{"formula": "polar orthorhombic (Pca21) HfO2 with Lu on 3.12% of the cation sites and Ta on 3.12% of the cation sites", "case": "stress-free, one quasi-random Hf30LuTaO64 cell, uniform polarization reversal with oxygen crossing the cation planes, through Pbcm", "xc": "r2SCAN+rVV10", "cell volume per cation at the saddle point [Å3]": 32.33, "computed band gap Eg (at the transition state) [eV]": 4.29}